Computed values

Ru2CuAl [I-4m2]
functional: AM05
energy of formation: -0.07 eV/atom

ZrNbSi2 [R-3m]
functional: DFT-PBEsol
energy of formation: -0.52 eV/atom

B27-TiB
functional: DFT-PBEsol
energy of formation: -0.89 eV/atom
measured: formation enthalpy -160 kJ/mol (298 K)

WMoN2 [P-6m2]
functional: PET-OMat-S (machine-learned potential)
energy of formation: -0.31 eV/atom

VWCN [R3m]
functional: DFT-r2SCAN
energy of formation: -0.42 eV/atom

Hf2CP [P-3m1]
functional: SevenNet-0 (machine-learned potential)
energy of formation: -1.06 eV/atom

HfTaC [R3m]
functional: DFT-PBEsol
energy of formation: -0.61 eV/atom

B3NP2 [Imm2]
functional: PET-OMat-S (machine-learned potential)
energy of formation: -0.38 eV/atom